According to r²SCAN, a neutral P vacancy (V(P)) in Pt₇CaSb₂P₂ in I4/mmm (24-atom supercell) has a mean outward relaxation of the nearest neighbours around the defect of -0.047 Å and a largest displacement of a host atom of 0.137 Å.
At the r²SCAN level, a neutral Sn vacancy (V(Sn)) (site 4 of 4) in Sn₄Ge₁₁Si in P3m1 (48-atom supercell) (remark: doubtful: a label or description may not fit the structure that was computed) shows a mean outward relaxation of the nearest neighbours around the defect of -0.586 Å and a largest displacement of a host atom of 2.095 Å.
At the r²SCAN level, a neutral Zn-on-Ti antisite (site 2 of 2) in Ti4ZnInO2 in P-6m2 (32-atom cell) shows a mean outward relaxation of the nearest neighbours around the defect of 0.040 Å and a largest displacement of a host atom of 0.235 Å.
At the r²SCAN level, a neutral Ta-on-Ti antisite defect (Ta(Ti)) (site 1 of 2) in TaTi₅Sb₂ in P-4m2 (32-atom supercell) shows a mean outward relaxation of the nearest neighbours around the defect of -0.005 Å and a largest displacement of a host atom of 0.031 Å.
According to HSE06+D3, a neutral S vacancy (V(S)) (site 1 of 5) in Sn₃ZrS₅Se₃ in P3m1 (36-atom supercell) has a mean outward relaxation of the nearest neighbours around the defect of 0.076 Å and a largest displacement of a host atom of 0.629 Å.
At the r2SCAN+rVV10 level, a neutral W vacancy (V(W)) (site 1 of 2) in SnW₂TaS₈ in P3m1 (36-atom supercell) shows a mean outward relaxation of the nearest neighbours around the defect of 0.087 Å and a largest displacement of a host atom of 0.329 Å.
At the r2SCAN+D3(BJ) level, a neutral Ga-on-S antisite defect (Ga(S)) in Ga₂SeS in R-3m (32-atom supercell) shows a mean outward relaxation of the nearest neighbours around the defect of 0.081 Å and a largest displacement of a host atom of 0.129 Å.
At the r²SCAN level, a neutral Sc vacancy (site 1 of 2) in YSc7N8 in Fm-3m (32-atom cell) shows a mean outward relaxation of the nearest neighbours around the defect of 0.141 Å and a largest displacement of a host atom of 0.142 Å.
According to r²SCAN, a neutral Mg-on-Ag antisite defect (Mg(Ag)) (next to 6 Ag, 2 Al and 6 Mg) in AlAg₆Mg₅ in C2/m (24-atom supercell) (remark: doubtful: the result may have an error that comes from the set-up or the analysis) has a mean outward relaxation of the nearest neighbours around the defect of 0.022 Å.
According to r2SCAN+D3(BJ), a neutral Se vacancy (V(Se)) (site 4 of 7) in Ta₂Hf₂SSe₇ in P3m1 (36-atom supercell) (remark: doubtful: the cell's symmetry or starting geometry may have kept it from a lower structure) has a mean outward relaxation of the nearest neighbours around the defect of 0.233 Å and a largest displacement of a host atom of 0.251 Å.
At the r²SCAN level, a neutral Nb vacancy (V(Nb)) (site 5 of 5) in SnZnNb₁₄ in P4/mmm (32-atom supercell) (remark: doubtful: the result may have an error that comes from the set-up or the analysis) shows a mean outward relaxation of the nearest neighbours around the defect of -0.018 Å.
At the r²SCAN level, a neutral Pb vacancy in MgPb2S2Se in I4/mmm (30-atom cell) shows a mean outward relaxation of the nearest neighbours around the defect of 0.072 Å and a largest displacement of a host atom of 0.140 Å.
At the HSE level, a neutral Te vacancy (V(Te)) (site 1 of 3) in ZnCd₅Se₃Te₃ in P3m1 (36-atom supercell) shows a mean outward relaxation of the nearest neighbours around the defect of -0.349 Å and a largest displacement of a host atom of 0.665 Å.
At the r2SCAN+D3(BJ) level, a neutral Cu vacancy (V(Cu)) (10-fold site) in Cu₂Te in Cmcm (36-atom supercell) shows a mean outward relaxation of the nearest neighbours around the defect of 0.039 Å and a largest displacement of a host atom of 0.350 Å.
According to r²SCAN, a neutral Cu-on-Ag antisite defect (Cu(Ag)) (site 3 of 3) in CuAg₆ in I4/mmm (35-atom supercell) has a mean outward relaxation of the nearest neighbours around the defect of -0.064 Å and a largest displacement of a host atom of 0.128 Å.
According to r²SCAN, a neutral Ti-on-Ni antisite in TiPdNiAl in F-43m (32-atom cell) has a mean outward relaxation of the nearest neighbours around the defect of 0.077 Å and a largest displacement of a host atom of 0.091 Å.